When Cl at the Cu site of the metastable Σ5 (310)[001] symmetric tilt boundary in θ-phase CuAl2 (solute at the Cu site with the most free volume, 1 atom per 0.91 nm²) is calculated with r²SCAN (remark: not checked against measurements; a lower structure may exist; the solute relaxes over 1 Å off that site), the segregation energy from a substitutional site in bulk CuAl2 (negative if bound) is -1.83 eV.